Computed values

[r²SCAN] Bi2Ti2O7 (Fd-3m), (411) surface (remark: perhaps lowered by a distortion): surface energy = 0.97 J/m2
[evGW0 from r2SCAN] monoclinic Au5GeO4 (P21/c): least direct gap by evGW0 = 0.92 eV
[r2SCAN+rVV10, harmonic] Bi2Te3 (C2/m): lowest optical phonon at Γ (negative if imaginary) by r2SCAN = 26 cm⁻¹, highest phonon at Γ without the LO shift by r2SCAN = 145 cm⁻¹, lowest phonon among the waves that double the cell (negative if imaginary) by r2SCAN = -15 cm⁻¹, most imaginary phonon (negative, or 0 if there is none) by r2SCAN = -15 cm⁻¹, top of the phonon spectrum by r2SCAN = 146 cm⁻¹; vs experiment: Bi2Te3 (R-3m): highest zone-centre phonon 134 cm⁻¹ (single crystal, 298 K, A1g Raman mode, bulk, Raman spectroscopy)
[r2SCAN+rVV10, for its lowest face] hexagonal BaCuSb (P63/mmc): surface energy = 0.77 J/m², ionisation energy of the face = 3.46 eV
[r²SCAN] Al7BN8 (Cm): volume = 9.8 Å³/atom
[HSE] tetragonal Tb3GaS2 (I4/mmm), spin-unpolarized: density = 7.36 g/cm³
[r²SCAN] orthorhombic LaAuO3 (Pbcm): formation energy = -2.09 eV/atom
[RPBE] L10 CoPt (P4/mmm), (101) surface (remark: on (101), C next to Pt, H to Co and Pt): energy of CH4's fragments side by side in RPBE = 0.82 eV
[r²SCAN] ZrSb (Cmcm): volume = 23.8 Å³/atom
[r²SCAN] tetragonal Zr3Sb (I-4): formation energy = -0.58 eV/atom
[the study of doping limits (r2SCAN+rVV10, against HSE06's band edges)] monoclinic Sb3AsTe6 (P21/m): p-type doping limit above the valence-band top = -0.12 eV
[r²SCAN] orthorhombic Sn11RuO24 (Pmmm): net magnetic moment = 0.00 μB/atom
[the study of doping limits (r2SCAN+rVV10, against HSE06's band edges)] monoclinic ordered SnSe0.25S0.75 (Pm): p-type doping limit above the valence-band top = -0.47 eV, n-type doping limit below the conduction-band bottom = 0.084 eV
[GGA-PBEsol] SrNi3 (R-3m): volume = 14.9 Å³/atom
[r2SCAN+rVV10] Hg3Cd8NbSe12 (P1): bulk modulus = 52 GPa
[Slack's formula on r2SCAN's elastic constants] wurtzite-derived Zn3WN4: lattice thermal conductivity at 300 K by Slack's formula = 4.5 W/(m K)
[r2SCAN+rVV10] BiRhTe (P213): density = 10.42 g/cm³, energy above competing phases = -79 meV/atom, cohesive energy = 4.03 eV/atom; vs experiment: BiRhTe (pyrite type): density 10.61 g/cm³ (298 K, X-ray density)
[HSE] orthorhombic CsKPb2Cl6 (Amm2): computed least direct gap = 3.19 eV
[r²SCAN] orthorhombic Fe2Co5Ga(201) surface (Pbam): surface energy = 2.23 J/m2
[r2SCAN+rVV10] Chevrel Mo3Se4(21-31) surface: work function = 5.28 eV
[r²SCAN] orthorhombic ordered Cd0.8Zn0.2S (Cmc21): formation energy = -0.84 eV/atom
[r²SCAN] La3ThN4 (Pm-3m), (310) surface: surface energy = 0.96 J/m2
[HSE] As2Se5 (P-1): computed least direct gap = 2.32 eV, computed band gap with spin-orbit coupling = 2.17 eV
[r2SCAN+rVV10] tetragonal Mg2CdZnS4 (I-42m): density = 3.31 g/cm³, energy above competing phases = 36 meV/atom, cohesive energy = 3.62 eV/atom